DFT results

CH3N(CH)CH3 adsorbed on Cu(111)
functional: rev-vdW-DF2
shortest bond from adsorbate C to surface Cu: 2.01 Å
longest C-N bond length within the adsorbate: 1.46 Å